Ti5NbAl2C4 in P3m1, neutral Ti-on-Al antisite defect (next to 6 Al, 3 Nb and 3 Ti), 48-atom supercell by r²SCAN+D3(BJ) → density of states within about 0.4 eV of the Fermi level 0.367 states/eV per atom
Ba2Pt4InSn in P-3m1 by MVS → density of states within about 0.4 eV of the Fermi level 0.441 states/eV per atom